Simulation summary

the gas-phase dissociation SbCl2Br⁺ → SbCl2⁺ + Br
functional: ωB97M-V//ωB97X-D3(BJ)
remark: not checked against measurements
0 K dissociation energy: 0.94 eV

anion fragmentation (Co(SiCl<sub>3</sub>)(CO)⁻ → Co(CO) + SiCl<sub>3</sub>⁻, gas phase)
functional: ωB97M-V//ωB97X-D3(BJ)
remark: not checked against measurements; spin-contaminated
0 K dissociation energy: 2.12 eV

gas-phase dissociation AlH2(OiPr)⁻ → AlH(OiPr) + H⁻
functional: ωB97M-V//ωB97X-D3(BJ)
remark: not checked against measurements
0 K dissociation energy: 2.92 eV

gas-phase dissociation AcOEt⁻ (in loosely held pieces) → OAc + C2H5⁻, parent molecule: ethyl acetate
functional: ωB97M-V//ωB97X-D3(BJ)
remark: not checked against measurements; the ion is at best metastable
0 K dissociation energy: 3.72 eV

gas-phase dissociation MePO3H2⁺ → CH2P(O)(OH)2 + H⁺, parent molecule: methylphosphonic acid
functional: ωB97M-V//ωB97X-D3(BJ)
remark: not checked against measurements
0 K dissociation energy: 7.75 eV

the gas-phase dissociation BCl3(thf)⁺ → BCl2(thf)⁺ + Cl, thf: tetrahydrofuran
functional: ωB97M-V//ωB97X-D3(BJ)
remark: not checked against measurements
0 K dissociation energy: 0.22 eV

gas-phase dissociation AlMe2(Me-amd)⁺ → AlMe2⁺ + Me-amd, Me-amd: N,N'-dimethylacetamidinato
functional: ωB97M-V//ωB97X-D3(BJ)
remark: not checked against measurements
0 K dissociation energy: 3.50 eV

gas-phase dissociation Ta(NtBu)(NMe2)3⁺ → Ta(NMe2)3 + NtBu⁺ (rearranged)
functional: ωB97M-V//ωB97X-D3(BJ)
remark: not checked against measurements
0 K dissociation energy: 5.04 eV

the gas-phase dissociation Sn(NMe2)3⁻ → Sn(NMe2)2⁻ + NMe2
functional: ωB97M-V//ωB97X-D3(BJ)
remark: not checked against measurements
0 K dissociation energy: 2.63 eV

WH<sub>2</sub>F<sub>2</sub>⁻(g) → WHF<sub>2</sub>⁻(g) + H(g)
functional: ωB97M-V//ωB97X-D3(BJ)
remark: not checked against measurements; a ground state's spin is unsure
0 K dissociation energy: 2.74 eV

gas-phase dissociation InMe2Ph⁺ → InMePh + CH3⁺
functional: ωB97M-V//ωB97X-D3(BJ)
remark: not checked against measurements
0 K dissociation energy: 4.44 eV

gas-phase dissociation GaCl3(PMe3)⁺ → GaCl3 + PMe3⁺
functional: ωB97M-V//ωB97X-D3(BJ)
remark: not checked against measurements
0 K dissociation energy: 0.20 eV

WHCl<sub>3</sub>⁻(g) → WCl<sub>3</sub>⁻(g) + H(g)
functional: ωB97M-V//ωB97X-D3(BJ)
remark: not checked against measurements
0 K dissociation energy: 2.91 eV

gas-phase dissociation ZrF4(OMe2)⁻ → ZrF3(OMe2)⁻ + F
functional: ωB97M-V//ωB97X-D3(BJ)
remark: not checked against measurements; the ion is at best metastable; a dipole-bound anion wouldn't show in this basis
0 K dissociation energy: 6.24 eV

the gas-phase dissociation Ru(OH)⁺ → Ru + OH⁺
functional: ωB97M-V//ωB97X-D3(BJ)
remark: not checked against measurements; an atom's spin-orbit lowering may be too small
0 K dissociation energy: 8.74 eV

gas-phase dissociation AlCl3(py)⁺ → AlCl3⁺ + pyridine, py: pyridine
functional: ωB97M-V//ωB97X-D3(BJ)
remark: not checked against measurements
0 K dissociation energy: 3.35 eV

the gas-phase dissociation GeMeEt⁺ → GeMe⁺ + C2H5
functional: ωB97M-V//ωB97X-D3(BJ)
remark: not checked against measurements
0 K dissociation energy: 1.75 eV

CoOBr⁻(g) → CoO⁻(g) + Br(g)
functional: ωB97M-V//ωB97X-D3(BJ)
remark: not checked against measurements; a ground state's spin is unsure
0 K dissociation energy: 4.76 eV

C<sub>2</sub>H<sub>5</sub>I⁺ → CH<sub>3</sub>⁺ + CH<sub>2</sub>I (gas phase), parent molecule: iodoethane
functional: ωB97M-V//ωB97X-D3(BJ)
remark: not checked against measurements
0 K dissociation energy: 4.44 eV

the gas-phase dissociation HfH⁺ → Hf + H⁺
functional: ωB97M-V//ωB97X-D3(BJ)
remark: not checked against measurements; includes a large, rough spin-orbit shift; spin-contaminated; an atom's spin-orbit lowering may be too small
0 K dissociation energy: 9.44 eV

gas-phase dissociation SnMe2(iPr)⁺ → SnMe2⁺ + iPr
functional: ωB97M-V//ωB97X-D3(BJ)
remark: not checked against measurements
0 K dissociation energy: 2.78 eV

gas-phase dissociation Si(iPr)F2⁻ → Si(iPr)F⁻ + F
functional: ωB97M-V//ωB97X-D3(BJ)
remark: not checked against measurements
0 K dissociation energy: 6.43 eV

gas-phase dissociation InCl(NEtMe)⁻ → InCl + NEtMe⁻
functional: ωB97M-V//ωB97X-D3(BJ)
remark: not checked against measurements
0 K dissociation energy: 2.44 eV

gas-phase dissociation SiMe⁺ → Si + CH3⁺
functional: ωB97M-V//ωB97X-D3(BJ)
remark: not checked against measurements
0 K dissociation energy: 5.98 eV

gas-phase dissociation Hf(MeCp)2Me⁻ → Hf(MeCp)2⁻ + CH3
functional: ωB97M-V//ωB97X-D3(BJ)
remark: not checked against measurements
0 K dissociation energy: 3.40 eV

anion fragmentation (CoF<sub>2</sub>(NH<sub>2</sub>)⁻ → CoF<sub>2</sub> + NH<sub>2</sub>⁻, gas phase)
functional: ωB97M-V//ωB97X-D3(BJ)
remark: not checked against measurements; a structure keeps a stray imaginary mode
0 K dissociation energy: 3.78 eV

the gas-phase dissociation AlMe2(SiCl3)⁺ (rearranged) → AlMe(SiCl3)⁺ + CH3
functional: ωB97M-V//ωB97X-D3(BJ)
remark: not checked against measurements
0 K dissociation energy: 1.75 eV

gas-phase dissociation Al(vinyl)Cl⁺ → AlCl⁺ + C2H3
functional: ωB97M-V//ωB97X-D3(BJ)
remark: not checked against measurements
0 K dissociation energy: 4.08 eV

gas-phase dissociation Cu(hfac)⁻ → Cu + hfac⁻, hfac: hexafluoroacetylacetonato
functional: ωB97M-V//ωB97X-D3(BJ)
remark: not checked against measurements
0 K dissociation energy: 1.27 eV

gas-phase reaction Co(SiH<sub>3</sub>)(CO)<sub>2</sub>⁻ → Co(SiH<sub>3</sub>)(CO)⁻ + CO
functional: ωB97M-V//ωB97X-D3(BJ)
remark: not checked against measurements; spin-contaminated
0 K dissociation energy: 1.14 eV

the gas-phase dissociation TiF4(OH2)⁻ (in loosely held pieces) → TiF4⁻ + H2O
functional: ωB97M-V//ωB97X-D3(BJ)
remark: not checked against measurements
0 K dissociation energy: 0.48 eV

gas-phase dissociation Cr(acac)3⁺ → Cr(acac)2 + acac⁺ (rearranged), acac: acetylacetonato
functional: ωB97M-V//ωB97X-D3(BJ)
remark: not checked against measurements; a ground state's spin is unsure; spin-contaminated
0 K dissociation energy: 4.03 eV